crystal, space group, case, method, remark, result, experiment
cubic LiGa(CN)₄, P4̄3m, -, r2SCAN+D4, -, formation energy 0.08 eV/atom, -
Pb2ZnTeO6, R3m, -, r²SCAN, -, density 8.96 g/cm³; energy above competing phases 36 meV/atom; cohesive energy 3.94 eV/atom, -
V2O5, P-4m2, -, r²SCAN, -, "electronic permittivity 5.87; lowest optical vibration 31 cm⁻¹; highest vibration at Γ, with the longitudinal shift 1053 cm⁻¹; largest principal refractive index 2.55; largest principal Born charge of V 8.60 e", V2O5 (Pmmn): electronic permittivity = 4
tetragonal NaOH, P4/nmm, -, r2SCAN+rVV10, -, calculated band gap 4.16 eV, -
PbZnGeSe4, I222, carriers: electrons, "a calculation of masses (PBEsol's bands fitted to HSE06's, with spin-orbit coupling)", -, "electron mass in HSE06, in the lightest direction 0.22 mₑ; electron mass in HSE06, in the heaviest direction 0.29 mₑ; density-of-states mass of the electrons in HSE06 0.23 mₑ; assured density-of-states mass of the electrons in HSE06 0.23 mₑ; complexity factor of the electrons in HSE06 0.9; assured complexity factor of the electrons in HSE06 0.9", -
Sr2BiNbO6, R3, -, a switching path (energies and Berry phases in r2SCAN), -, ideal switching field 21.5 MV/cm, -
S2I2, Aea2, -, r²SCAN, without LO-TO splitting, highest zone-center phonon 498 cm-1, -
cubic ZnO₂, Pa3̄, -, HSE06, -, calculated least direct gap 4.60 eV, -
BaAsS3, P21/c, gap: HSE06, the Bethe-Salpeter equation (on r2SCAN's bands), -, binding energy of the lowest singlet exciton by the Bethe-Salpeter equation 0.717 eV; height of the first bright exciton above the lowest singlet 0.000 meV; separation of the lowest singlet from the first that isn't dark 0.000 meV; total oscillator strength of the first bright exciton 0.14 per nm³; best-polarised oscillator strength of the first bright exciton 0.4 per nm³; height of the lowest singlet exciton above the lowest triplet 470.3 meV, -
Chevrel phase NaMo₆S₈, -, -, PBEsol, -, "spin polarisation of the current, negative for the minority spin 0.0 %; ratio of the highest to the lowest plasma frequency 1.12", -
hexagonal InMoS₂, P6̄m2, -, "r2SCAN+rVV10, from the Fermi surface", -, mean plasma frequency 5.43 eV, -
orthorhombic NbOI₂, Pmn2₁, temperature: 300, "Boltzmann equation in PET-MAD, on a structure that the potential relaxed and DFT didn't", -, share of the lattice thermal conductivity that is tunnelling between modes at 300 K by the Boltzmann equation in a learned potential 1 %; share of the heat-carrying phonons' scattering that is by four-phonon collisions at 300 K by the Boltzmann equation in a learned potential 10 %; free path beyond which half of the heat is carried at 300 K by the Boltzmann equation in a learned potential 48.9 nm, -
PdAs, Fm-3m, -, r²SCAN, -, share of sunlight that a flat surface absorbs 14 %; plasmonic quality −ε1/ε2 at 532 nm 3.78; reflectance at 532 nm 88 %; transmittance of daylight through a film 10 nm thick 39 %; contrast of the reflectance between polarisations at 532 nm 0 points, -
rhombohedral BiI₃, R3̄c, -, r2SCAN+rVV10, -, magnetic moment 0.00 μB/atom, -
orthorhombic KLiI₂, Pna2₁, -, r²SCAN, -, electronic permittivity by r2SCAN 2.90, -
Ce5Sm2O13, R3m, -, r²SCAN, -, "largest coupling of a longitudinal thickness vibration 0.6 %; largest longitudinal piezoelectric strain coefficient 4.3 pC/N; largest longitudinal piezoelectric stress coefficient 0.58 C/m²; largest transverse coefficient e31,f of a clamped film 0.51 C/m²; largest longitudinal piezoelectric voltage coefficient 19.2 mV m/N; largest harvesting figure e31,f²/ε 1.1 GPa", -